{"formula": "Mo6TlTe8", "sg": "R-3, no. 148", "xc": "DFT-r2SCAN", "heat of formation [eV per atom]": -0.3}
{"formula": "CdMn2O4", "sg": "I4_1/a, no. 88", "xc": "SevenNet-0 (machine-learned potential)", "remark": "not the ground state; without LO-TO splitting", "maximum zone-center phonon frequency (no LO-TO splitting) [cm^-1]": 604}
{"formula": "TiPtAl2", "sg": "Fm-3m, no. 225", "xc": "DFT-PBEsol", "θD from elastic constants [K]": 361.1}
{"formula": "Ti2NbVO8", "sg": "Immm", "xc": "PBE+rVV10L", "D(E) averaged from about 0.4 eV below to about 0.4 eV above EF [states/eV per atom]": 0.352, "spin polarization near the Fermi level [%]": 75.47, "largest local magnetic moment (spin contribution) [Bohr magnetons]": 1.495}
{"formula": "ZnAl2O4 spinel", "sg": "Fd-3m", "case": "-1.2% biaxial strain in the (001) plane", "xc": "DFT-PBEsol", "calculated lowest direct bandgap [eV]": 3.998}
{"formula": "MoP", "sg": "P6_3/mmc, no. 194", "case": "[1-100] axis strained uniaxially by +1.5%", "xc": "DFT-PBEsol", "lattice parameter a [Å]": 3.237, "c [Å]": 12.69, "D_calc [g/cm³]": 7.391, "nearest-neighbor distance averaged over all atoms [Å]": 2.438, "minimum first-shell distance around P [Å]": 2.434, "longest P–X distance (X = first-shell neighbor) [Å]": 2.457, "observed": "unstrained MoP (P-6m2): density = 7.2 g/cm³ (X-ray)"}
{"formula": "Nd2NiO4", "sg": "I4/mmm, no. 139", "case": "under an applied pressure of 9 GPa", "xc": "r2SCAN+rVV10", "remark": "not the ground state; doubtful", "D(E) averaged from about 0.2 eV below to about 0.2 eV above EF [states/eV per atom]": 0.282, "spin polarization near the Fermi level [%]": 99.55}
{"formula": "InMnO2", "sg": "Pna2_1, no. 33", "xc": "DFT-r2SCAN", "magnetization M [μ_B/atom]": 0.0}
{"formula": "SiGe5N8", "sg": "Cc", "xc": "DFT-r2SCAN", "electron band mass [m₀]": 0.30}
{"formula": "SnPtSe4", "case": "nanosheet, strained +1.2% along both in-plane axes", "xc": "DFT-PBEsol", "E_vac − E_CBM [eV]": 4.7}
{"formula": "ScCu2InO4", "sg": "P-3m1, no. 164", "xc": "GW (G₀W₀@PBE)", "calculated lowest direct bandgap [eV]": 2.237}
{"formula": "ZrSn2PtSe8", "case": "nanosheet", "xc": "DFT-r2SCAN", "calculated energy gap [eV]": 0.5}
{"formula": "La2TiFeO6", "sg": "R-3, no. 148", "case": "under biaxial strain of +1% in the (0001) plane", "xc": "DFT-PBEsol", "lattice parameter a [Å]": 5.655, "c [Å]": 13.11, "D_calc [g/cm³]": 6.549, "nearest-neighbor distance averaged over all atoms [Å]": 2.060, "minimum first-shell distance around Ti [Å]": 1.963, "longest Ti–X distance (X = first-shell neighbor) [Å]": 1.963}
{"formula": "Li2ZrWO6", "sg": "R3, no. 146", "xc": "DFT-r2SCAN", "D_calc [g/cm³]": 5.953, "nearest-neighbor distance averaged over all atoms [Å]": 1.950, "lattice parameter a [Å]": 5.169, "c [Å]": 13.92, "⟨dNN⟩ (W site, 6-fold coordination) [Å]": 1.931}
{"formula": "GeInGaSe4", "sg": "I-4m2", "xc": "DFT-PBE", "volume [Å^3/atom]": 24}
{"formula": "HfSi2N4", "sg": "Imma", "xc": "PBE0@PBE", "calculated energy gap [eV]": 2.6}
{"formula": "SrGeN2", "sg": "P4/nmm, no. 129", "xc": "DFT-PBEsol", "remark": "doubtful: it includes the strain energy of another functional's geometry", "heat of formation [eV per atom]": -0.5}
{"formula": "NbMoS3Se", "sg": "P3m1", "case": "+0.5% uniaxial strain along [1-100]", "xc": "GFN1-xTB (tight binding)", "volume [Å^3/atom]": 17}
{"formula": "Pb3ZrSn2O9", "sg": "Pmm2, no. 25", "xc": "DFT-PBEsol", "volume [Å^3/atom]": 14}
{"formula": "ordered Al1.5Ga0.5O3", "sg": "R32, no. 155", "xc": "DFT-PBE", "remark": "doubtful: it includes the strain energy of another functional's geometry", "total-energy difference E − E(ordered R3) [meV/atom]": 1.839}
{"formula": "Hf2ZrTiO8", "sg": "P2, no. 3", "xc": "DFT-PBE", "lattice parameter a [Å]": 5.595, "unit-cell parameter b [Å]": 5.601, "c [Å]": 5.922, "D_calc [g/cm³]": 6.330, "nearest-neighbor distance averaged over all atoms [Å]": 2.018, "conventional-cell β [degrees]": 118.1}
{"formula": "TiGe", "sg": "Fm-3m, no. 225", "xc": "optB88-vdW", "calculated energy gap [eV]": 0.0}
{"formula": "Nb2Re2Se7Te", "sg": "Pm, no. 6", "case": "under biaxial strain of +3% in the (001) plane", "xc": "PBE+D3(BJ)", "lattice parameter a [Å]": 6.158, "unit-cell parameter b [Å]": 3.392, "c [Å]": 12.41, "D_calc [g/cm³]": 7.935, "nearest-neighbor distance averaged over all atoms [Å]": 2.574, "minimum first-shell distance around Se [Å]": 2.475}
{"formula": "HgZnSeTe", "sg": "P3m1, no. 156", "xc": "DFT-r2SCAN", "remark": "without LO-TO splitting", "maximum zone-center phonon frequency (no LO-TO splitting) [cm^-1]": 204}